{"formula": "PbZn₂O₃", "sg": "Immm", "case": "on the lattice of BaZn2O3", "xc": "DFT-PBEsol", "bulk modulus B0 [GPa]": 110}
{"formula": "Ca2TaPt4Si3", "sg": "P-4m2", "xc": "DFT (r2SCAN)", "bulk modulus B0 [GPa]": 143}
{"formula": "NbCo₃NiAg", "sg": "Cm", "case": "Cm order with 42% unlike pairs", "xc": "MACE-MPA-0 (machine-learned potential)", "bulk modulus B0 [GPa]": 200}
{"formula": "Zr2PdAuGa2", "sg": "P3m1", "case": "P3m1 order with 25% unlike pairs", "xc": "PET-OMAD-S (machine-learned potential)", "bulk modulus B0 [GPa]": 109}
{"formula": "Nb₃W₂", "sg": "C2/m", "xc": "DFT (r2SCAN)", "bulk modulus B0 [GPa]": 226}
{"formula": "Sc₂Se₂Te", "sg": "Immm", "xc": "DFT-PBEsol", "bulk modulus B0 [GPa]": 45}
{"formula": "ordered Al₀.₅Ga₀.₅S", "sg": "Cm", "xc": "rVV10", "bulk modulus B0 [GPa]": 35}
{"formula": "MgHf₃N₄", "sg": "Pm-3m", "xc": "HISS+SOC", "bulk modulus B0 [GPa]": 275}
{"formula": "LiSb₃O₄Br₂", "sg": "Amm2", "xc": "hybrid DFT (HSE06)", "bulk modulus B0 [GPa]": 46}
{"formula": "Hf₂AuAs₄", "sg": "P-4m2", "xc": "PET-MAD-S 1.6 (machine-learned potential)", "bulk modulus B0 [GPa]": 112}
{"formula": "Li₃Mg", "sg": "Fm-3m", "xc": "WC", "bulk modulus B0 [GPa]": 19}
{"formula": "AgFeRh₄Al₂", "sg": "P4/mmm", "xc": "DFT-PBEsol", "bulk modulus B0 [GPa]": 208}
{"formula": "WNi₃", "sg": "P2₁/m", "xc": "EAM (force field)", "remark": "doubtful: it relaxed to a cell whose proportions differ from the given one's by over 8%", "bulk modulus B0 [GPa]": 166}
{"formula": "LuNiSi", "sg": "I4₁md", "case": "on the lattice of CeNiSi", "xc": "MACE-MPA-0 (machine-learned potential)", "bulk modulus B0 [GPa]": 70}
{"formula": "Pd₃IrGe₄", "sg": "C2/m", "xc": "DFT-PBEsol", "bulk modulus B0 [GPa]": 151}
{"formula": "LiCa2AlSe4", "sg": "I-4", "xc": "hybrid DFT (HSE06)", "bulk modulus B0 [GPa]": 34}